Computed values

Compound	Space group	Theory	Result
Zr2Ag3Au2	Cmmm	DFT-r2SCAN	interband ε2 at 3 eV 8.8; interband ε2 at 5 eV 8.0
CeNiSi	I41md	DFT-r2SCAN	CIE L* 80; a* (CIELAB colour) -1; CIE b* 9; C* (CIELAB color) 9